Calculated properties

According to r2SCAN, CsNaTiO3 (cesium sodium titanium oxide) in Cmcm has an ε_elec from r2SCAN of 3.42.

According to r2SCAN, Cd2GeSiAs4 in I-4 has an ε_elec from r2SCAN of 12.85.